r²SCAN+rVV10 on rev-vdW-DF2 geometries predicts that an ordered monolayer of the thiol C12H26S (R-SH → RS* + ½ H2, R = dodecyl) on clean nickel (111) surface (remark: not checked against measurements; a small difference, which magnifies errors) has an incremental reaction energy per added molecule (3.85 → 4.81 nm⁻², negative if exothermic) of -2.6 eV. ωB97M-V/SMD//B3LYP-D4 gives Zr–O bond rupture upon HF$_{2}$⁻ attack on the Zr-silicate model compound Zr(OSiH$_{3}$)$_{2}$(OH)-OSiH$_{3}$ in aqueous media (3 added explicit waters, c(etchant) = 1 mol/L, via initial addition of the new group to the metal) (remark: this method missed its lab check; another path, with a much lower barrier, may be taken instead; the metal has fewer neighbors than in many solids, so may react far more easily than its film; the metal may hold too few waters; ωB97M-V's barriers on metals are below measured ones; forms with a further bridge, which can be much lower, were left out) an activation free energy at 25 °C (largest rise from the reactants or any earlier minimum) of 59.3 kJ mol⁻¹ and a decadic logarithm of the Eyring–Polanyi rate per bond in s⁻¹ at 25 °C with etchant at 1 mol dm⁻³ of 2.4. HSE06-D3(BJ)//r²SCAN+rVV10 gives the etch step (*P)2(*PH)GaBr → the surface without it + GaBr(g) (GaBr leaving; once the site has reacted with 1 HBr) on clean GaP(110) (simulation cell with a 1.25 nm² cross-section parallel to the surface) (remark: not checked against measurements) an energy change of reaction through to fully separated products of 3.53 eV and an energy change on desorption of the gaseous product of 1.41 eV. transition-state theory on RPBE//r²SCAN+rVV10 predicts that the reaction OMe* → H2C=O* + H* (ligand's decomposition on a metal; following MeOH → OMe* + H) on pristine Co(0001) surface (cell cross-section 0.84 nm² parallel to the surface) has a base-10 logarithm of the barrier-crossing rate constant in s⁻¹ at 100 °C of 0.5, a base-10 logarithm of the barrier-crossing rate constant in s⁻¹ at 200 °C of 3.1, a base-10 logarithm of the barrier-crossing rate constant in s⁻¹ at 300 °C of 4.8 and a base-10 logarithm of the barrier-crossing rate constant in s⁻¹ at 400 °C of 6.0. harmonic transition-state theory on optB88-vdW//rev-vdW-DF2 predicts that the decomposition of adsorbed Rh(cyclo[C(CHCH$_{3}$)CHCHCHCH])(1,5-cyclooctadiene) to adsorbed Rh(1,5-cyclooctadiene) and adsorbed cyclo[C(CHCH$_{3}$)CHCHCHCH] on the (211) surface of rhodium (cod: 1,5-cyclooctadiene) (remark: the same calculation in rev-vdW-DF2 missed its lab check on barriers; a bond is so stretched that an adsorbate may be little more than its pieces; an adsorbate's ring lies on the surface, and has nearly left its metal) has a log10(k$_{f}$/s⁻¹) at 200 °C of 8.9, a log10(k$_{f}$/s⁻¹) at 300 °C of 9.5 and a log10(k$_{f}$/s⁻¹) at 400 °C of 10.0. HSE06-D3(BJ)//r²SCAN+rVV10 gives the reaction O-H* + Si2Cl6 → O-Si(SiCl3)Cl2* + HCl (first ligand exchange; SiCl3 = trichlorosilyl) on hydroxylated bixbyite Y$_{2}$O$_{3}$(111) with 3.1 bridging OH/nm² (cell cross-section 1.94 nm² parallel to the surface) (remark: not checked against measurements; other bonds change too) an E(separated products) − E(separated reactants) of -2.48 eV, an E(adsorbed products) − E(separated reactants), before desorption of -2.86 eV and a ΔE$_{des}$ of the gaseous product of 0.39 eV. LC-ωPBE-D3(BJ)/SMD//B3LYP-D4 gives the OH⁻-induced splitting of the Si–N bond of the water-solvated silicon nitride cluster Si(NH$_{2}$)$_{3}$-NH$_{2}$ (associative pathway, 2 additional explicit waters, etchant concentration 1 mol/L) (remark: this method missed its lab check; ωB97M-V's Si-N barriers are far below those from measured etch rates) an activation free energy at 25 °C (largest rise from the reactants or any earlier minimum) of 79.0 kJ mol⁻¹ and a decadic logarithm of the Eyring–Polanyi rate per bond in s⁻¹ at 25 °C with etchant at 1 mol dm⁻³ of -1.1. r²SCAN+rVV10 gives a single Nb adatom at a type-A step edge (square microfacet) of Cu(111) (remark: this method missed its lab check on metal adatoms; one such structure, met by chance) an adsorption energy relative to the gas-phase atom after incorporation into or restructuring of the surface of -4.969 eV. GGA-PBEsol gives Ru in place of Ni at the NiAl(110) / TaN(0001) (WC-type, Ta-terminated) coincidence interface (one solute atom per 1.51 nm², with TaN strained 1.5% and -0.6% to fit a 13:20 surface-cell match at 16.1° rotation) (remark: not checked against measurements; an idealized interface, with no sites tried inside the TaN) a segregation energy at the most stable site, relative to a substitutional site in bulk NiAl (negative = favorable segregation) of -0.20 eV. optB88-vdW//rev-vdW-DF2 gives the reaction Ti(CH3)2Cp2(g) + SiH3CH3(g) → TiSi(s) + 16/7 CpH(g) + H2(g) + 11/7 CH4(g) (remark: this method missed its lab check, putting depositions too far uphill) a ΔE$_{el}$ for the reaction of 0.55 eV, a reaction free energy ΔG(T = 200 °C, p$_{i}$ = 1 bar for each gas) of -1.29 eV, a reaction free energy ΔG(T = 300 °C, p$_{i}$ = 1 bar for each gas) of -1.65 eV and a reaction free energy ΔG(T = 400 °C, p$_{i}$ = 1 bar for each gas) of -2.00 eV. r²SCAN gives the Cl interstitial in Mo$_{3}$Si (space group Pm$\bar{3}$n) (Cl absorbed from Cl$_{2}$ gas into its preferred site, coordinated to 1 Si and 3 Mo) (remark: not checked against measurements) a dissolution energy neglecting zero-point vibrations of 7.63 eV and an E$_{sol}$ (with ZPE) of 7.69 eV. LAK on r²SCAN geometries gives Zn2SnO4 (P4122) with W on 6.25% of the Zn sites (1.5×10²¹ cm⁻³) (periodic array of neutral dopants, site beside 6 O, at the undoped r2SCAN lattice, site symmetry 2, no spin-orbit coupling) (remark: not checked against measurements) a Fermi velocity relative to that of the undoped band, corrected for supercell zone folding of 0.97, a retained spectral weight (unfolded band, Fermi surface) of 97 %, a W character of the band at the Fermi surface of 2.4 % and a site-projected band weight at the Fermi surface (replaced atom, before doping) of 1.1 %. ωB97M-V/C-PCM//B3LYP-D4 predicts that the aqueous cleavage of the Y-O bond of Y(OH)2(H2O)-OY(OH)2(H2O) (a cluster model of Y2O3) by water (3 further explicit waters, in pure water, hydrolysis) (remark: this method missed its lab check; the change with temperature is unreliable; the metal has fewer neighbors than in many solids, so may react far more easily than its film; the metal may hold too few waters; ωB97M-V's barriers on metals are below measured ones; forms with a further bridge, which can be much lower, were left out) has a log10 of the pseudo-first-order Eyring rate constant per bond in s⁻¹ at 80 °C in pure water of 5.2 and a log10 of the pseudo-first-order Eyring rate constant per bond in s⁻¹ at 160 °C in pure water of 6.3. ωB97M-V/SMD//B3LYP-D4 predicts that the aqueous cleavage of the Si-Si bond of SiH2(NH2)-SiH3 (a cluster model of silicon-rich nitride) by water (associative pathway in pure water, 3 extra explicit H2O) (remark: this method missed its lab check) has an electronic energy of the entrance-channel complex relative to the separated-reactant asymptote of -28.4 kJ mol⁻¹, an E$_{el}$(TS1) − E$_{el}$(separated reactants) for Si–O bond formation with 4 H transfers of 29.5 kJ mol⁻¹, an electronic energy of formation of the first intermediate (adduct) from the isolated reactants of -61.4 kJ mol⁻¹, a relative electronic energy of TS2 (Si–Si scission, separated reactants = 0) of 15.0 kJ mol⁻¹, a relative electronic energy of the second intermediate (bond cleaved, new group at the center, separated reactants set to zero) of 7.9 kJ mol⁻¹ and an electronic energy ΔE of the third TS (transfer of H) measured from the isolated reactants of 15.0 kJ mol⁻¹. HSE predicts that Au replacing Zr in baddeleyite (ZrO$_{2}$) (charge -2, spin 1/2, about C1 symmetry, nucleus: O with 2 Zr at 1.98 to 2.12 Å and 1 Au at 2.06 Å, 2.06 Å from the atom with the most spin) has a ¹⁷O principal hyperfine coupling constant (smallest in magnitude) of -45.7 MHz, an oxygen-17 hyperfine interaction tensor eigenvalue with the middle absolute value of -45.9 MHz, a ¹⁷O principal hyperfine coupling constant (largest in magnitude) of -89.7 MHz and an A$_{iso}$^core(¹⁷O) of 11.6 MHz. rev-vdW-DF2 gives a parallel WSi$_{2}$N$_{4}$ bilayer with the top layer sliding from AbBcBbA BcCaCcB to AbBcBbA CaAbAaC stacking (8 GPa pressure applied perpendicular to the layers, first letter is the lowest site, anion sites in capitals) (remark: not checked against measurements) an energy per unit length of a shear soliton (FK model) of 2.822 eV/nm, a FK-model line energy of a tensile stacking boundary of 4.702 eV/nm and a width of a tensile domain wall in the Frenkel–Kontorova model of 6.81 nm. PBEsol on HSE06 geometries predicts that P replacing Si neighboring vanadium replacing Si in 4H-SiC (space group P6$_{3}$mc) (4H polytype, charge 0, spin 1, on the quasi-cubic site of Si and the quasi-cubic site of Si, about C1 symmetry, nucleus: Si with 4 C at 1.83 to 1.93 Å, 3.08 Å from the atom with the most spin) (remark: the isotropic part lacks core polarization) has a Fermi-contact hyperfine coupling a for silicon-29 of -24.6 MHz and a b(²⁹Si) (A∥ = a + 2b) of -0.67 MHz. ωB97M-V/C-PCM//B3LYP-D4 gives H$_{3}$PO$_{4}$-mediated Hf–O bond scission in the HfO$_{2}$ model cluster Hf(OH)F$_{2}$-OHf(OH)$_{3}$ in water (3 added explicit waters, c(etchant) = 1 mol/L, via initial addition of the new group to the metal) (remark: this method missed its lab check; includes the metal's uptake of water; the metal may hold too few waters; forms with a further bridge, which can be much lower, were left out) a G(reactant complex) − G(separated reactants) at 25 °C of -151.2 kJ mol⁻¹, a ΔG$_{TS1}$ relative to the sum of the isolated reactants (Hf–O bond making, T = 25 °C) of -126.0 kJ mol⁻¹, a G$_{rel}$ of the 1st intermediate (intact bond, new metal-bound group other than H2O, T = 25 °C, referenced to separated reactants) of -205.4 kJ mol⁻¹, a ΔG(IM2) relative to isolated reactants (bond unbroken, new metal-bound group other than H₂O, T = 25 °C) of -128.4 kJ mol⁻¹ and a free energy of the product complex with respect to the isolated reactants at 25 °C of -190.5 kJ mol⁻¹. transition-state theory with Eckart tunneling on PBE0-D3(BJ)//ωB97X-D3(BJ) predicts that the gas-phase formation of SiHCl$_{2}$OC(CH$_{3}$)(O) and H$_{2}$ from SiH$_{2}$Cl$_{2}$ and CH$_{3}$C(O)OH by protonolysis (remark: the same calculation in ωB97M-V missed its lab check on rates) has a log10 of the bimolecular rate constant in cm³/(molecule·s) at 100 °C (high-pressure limit) of -23.7, a log10 of the bimolecular rate constant in cm³/(molecule·s) at 200 °C (high-pressure limit) of -22.0, a log10 of the bimolecular rate constant in cm³/(molecule·s) at 300 °C (high-pressure limit) of -20.8 and a log10 of the bimolecular rate constant in cm³/(molecule·s) at 400 °C (high-pressure limit) of -19.9. LDA on rescaled PBEsol geometries gives the (11 9 $\bar{1}$) face of Ir (space group Fm$\bar{3}$m) (vicinal to (110), no surface reconstruction) (remark: not checked against measurements) a vacuum work function of 5.3 eV. optB88-vdW//rev-vdW-DF2 predicts that the reaction Mo((CH3)3CN)2* → Mo(CH3C(CH2)(CH3)N)((CH3)3CN)* + H* on Mo/Si-terminated tetragonal MoSi2(110) (remark: this method puts whole depositions too far uphill) has a reaction energy for separately adsorbed reactants and products of 0.28 eV. PBEsol on r²SCAN geometries gives Ni_i in a-SiBCN:H (8% H) (averaged over the lowest-energy site in each cell) (remark: not checked against measurements; the glass is a bond-switching model; the guest binds to a flaw of the glass in some cells; an electronic state is unsure; this method may prefer other sites) a (2+/0) thermodynamic transition level above the valence band edge of 0.65 eV. DLPNO-CCSD(T)/CBS//B3LYP-D4 plus ωB97M-V/SMD solvation predicts that aqueous Si-O scission with HF$_{2}$⁻ as the etching species (Si(OH)$_{2}$F-OSi(OH)$_{3}$ cluster for SiO$_{2}$) (associative pathway, 3 additional explicit waters, etchant concentration 1 mol/L) (remark: this method missed its lab check) has a G(reactant complex) − G(separated reactants) at 25 °C of -2.8 kJ mol⁻¹. harmonic transition-state theory on r²SCAN+rVV10//rev-vdW-DF2 predicts that the reaction PtCl2(CO)2* → PtCl2(CO)* + CO* on Si-terminated PtSi(011) (axes b < a < c) precovered with 2.5 H per nm² (1.58 nm² of surface per periodic cell) (remark: the same calculation in rev-vdW-DF2 missed its lab check on clean surfaces' barriers; a lower path, on which other bonds change too, may exist; any barrier to entering the layer is left out; may be too fast, as any rise to the separated fragments isn't counted) has a log10(s$_{r}$) at 300 °C, with s$_{r}$ the reactive sticking coefficient without blocking by the layer of 0.0.